Simulation summary

amorphous InGaZnO4 (cooled at 270 K/ps), O atom (bonded to 1 In, 1 Ga and 1 Zn; 3.64 Å from the defect) at an O vacancy (charge 0; the missing O was bonded to 2 In and 1 Zn; nearest metals Zn at 1.7 Å, In at 1.9 Å, In at 2.4 Å, Zn at 2.9 Å and Zn at 3.1 Å) / r2SCAN (remark: not checked against measurements; a learned potential made the glass; with the core hole its sign may differ) / O 1s XPS binding energy shift (initial-state approximation) referenced to the mean of all O sites in the defect-free film: -0.49 eV / initial-state O 1s core-level binding energy shift relative to the same atom in the defect-free structure: -0.18 eV